Simulation summary

trigonal Mg2Zn4S3Se3 in P3m1, No. 156, Cu substitutional on Zn (site 2 of 4), 1 of 12 replaced | DFT (r2SCAN) | calculated largest gap near EF 2.085 eV | calculated gap between the highest occupied and lowest unoccupied levels 0.000 eV